Simulation summary

DFT (PBEsol) gives P on B's site in BN in F-43m (neutral) (remark: from a small supercell, whose images affect the defect strongly) a minimum phosphorus–boron separation r$_{min}$ of 1.91 Å and a k$_{stretch}$(P–B) for the nearest B of 13.1 eV/Å².